Q: What does r2SCAN+rVV10 give for a bilayer of HfSSe (Se-Hf-S from the bottom) on HfSSe (S-Hf-Se from the bottom) in AbC AbC stacking (sites lettered from the bottom, anions in capitals) (remark: not checked against measurements)?
A: The absolute Γ-point VBM position (referenced to the vacuum above) is -6.093 eV, the layer 1 contribution to the VBM (layers counted from the bottom) is 50 %, the layer 2 contribution to the VBM (layers counted from the bottom) is 50 %, the conduction band minimum at M relative to the top vacuum level is -5.008 eV, the projected weight of the lowest-energy conduction band state on layer 1 from the bottom is 50 % and the projected weight of the lowest-energy conduction band state on layer 2 from the bottom is 50 %.